DFT results

compound	space group	system	functional	remark	migration barrier for O by vacancies in all three directions, by HSE06 [eV]
rhombohedral cadmium titanium oxide	No. 161	ion: O, by: vacancy, directions: 3	a search for hops corrected in HSE06 (with a learned potential, which alone relaxed some or all structures)	here with no correction for the supercell's size	0.35